DFT-r2SCAN gives MgAg2SiTe4 (#82) a volume of 31.2 Å³/atom.
PET-MAD-S 1.6 (machine-learned potential) predicts that Al3InPAs3 (#156) has a bulk modulus of 68 GPa.
DFT-PBEsol predicts that intermetallic Fe2Pd5 (#15) (uniaxial strain ∥ [010]: -0.8%) has a net magnetic moment of 1.13 μB/atom.
DFT-HSE06 gives magnesium lead zinc selenide (MgPbZnSe3) (#186) (under 6 GPa) a calculated band gap of 1.51 eV.
DFT-r2SCAN predicts that barium strontium palladium oxide (BaSr2PdO5) (#71) has a formation energy of -2.29 eV/atom.
rev-vdW-DF2 gives titanium tin sulfide (TiSn2S6) (#148) a volume of 21.8 Å³/atom.
SCAN+rVV10 predicts that Cu3TaS3Te (R3m) (-1% uniaxial strain along [1-100]) (remark: doubtful) has a mean electron effective mass of 1.10 m_e.
MACE-MPA-0 (machine-learned potential) gives Bi2CdMgNaRb (#25) a lowest optical phonon at the zone centre (negative if imaginary) of 40.46 cm⁻¹.
DFT-PBEsol predicts that scandium lithium silver sulfide (Sc2LiAgS4) (#46) (at the lattice parameters of Sc2LiAgSe4) has a hole mass (harmonic mean over directions) of 0.715 m_e.
DFT-r2SCAN predicts that Al2Se3 (Pna21) (at 3 GPa) (remark: doubtful) has a mean electron effective mass of 0.40 m_e.
DFT-PBEsol predicts that Cu3Ag (Pmmn) has a formation energy of 0.09 eV/atom.
DFT-PBEsol gives indium gallium antimonide (In2Ga3Sb5) (#8) a formation energy of -0.09 eV/atom.
PBE+U gives EuTi4Fe8 (I4/mmm) a formation energy of -0.10 eV/atom.
PET-OMAD-S (machine-learned potential) gives Pb4SSe2Te (Imma) (Imma order with 46% unlike pairs) a formation energy of -0.47 eV/atom.
DFT-HSE06 predicts that barium gold bismuth antimonide (Ba2Au5BiSb2) (#115) (remark: doubtful: it includes the strain energy of another functional's geometry) has a formation energy of -0.45 eV/atom.
RPA@PBEsol predicts that intermetallic Cr2Fe5Ni (#139) (remark: doubtful: it includes the strain energy of another functional's geometry) has a formation energy of 0.04 eV/atom.